First-principles data

DFT-PBEsol gives LuNbO₄ (lutetium orthoniobate) (P4̄m2) a mean atomic volume of 11.0 Å³/atom.
DFT-PBE predicts that CdF₄Sr (R3̄m) has a mean atomic volume of 15.3 Å³/atom.
PET-OMat-S (machine-learned potential) predicts that GaIn₂N₅Sc₂ (R3m) has a mean atomic volume of 11.8 Å³/atom.
SCAN predicts that AgCd₂Mg (Fm3̄m) has a mean atomic volume of 19.0 Å³/atom.